HSE06-D3(BJ)//r²SCAN+rVV10 with a ωB97M-V cluster correction predicts that the etch step (*Ge)(*GeH)2GeH + HF(g) + H2O(g) → (*GeH)2GeHF + *GeH + H2O(g) (HF breaking the Ge-Ge back bond, with H2O as the proton's relay) on Ge(110) surface with each topmost Ge atom bonded to one H atom (1.36 nm² supercell) (remark: not checked against measurements) has a co-adsorption energy of both molecules before reaction (negative if bound) of -0.62 eV, a reaction energy (from the separated reactants to the separated products) of 0.25 eV, a reaction energy (from the separated reactants to the adsorbed products, before desorption) of 0.18 eV and a desorption energy of the gaseous product of 0.07 eV.
HSE06-D3(BJ)//r²SCAN+rVV10 with a CCSD(T) cluster correction gives the etch step (*O)2SiF2 + HCl(g) + NH3(g) → (*O)SiClF2 + *OH + NH3(g) (HCl breaking the Si-O back bond, with NH3 as the proton's relay) on OH-terminated α-quartz SiO2(0001) (geminal silanols, 9.7 OH/nm²) (1.44 nm² supercell) (remark: not checked against measurements; a proton is already shared or passed in the adsorbed state) a co-adsorption energy of both molecules before reaction (negative if bound) of -1.35 eV.
HSE06-D3(BJ)//r²SCAN+rVV10 predicts that the etch step (*N)2Si(OH)2 + H2O(g) + H2O(g) → (*N)Si(OH)3 + *NH + H2O(g) (H2O breaking the Si-N back bond, with a second H2O as the proton's relay; once the site has reacted with 1 H2O; the site also has a dative bond to *NH2) on β-Si3N4(0001) with a mixed termination of 6.0 NH2 nm⁻² and 6.0 NH nm⁻² (1.50 nm² supercell) (remark: not checked against measurements) has a co-adsorption energy of both molecules before reaction (negative if bound) of -1.12 eV.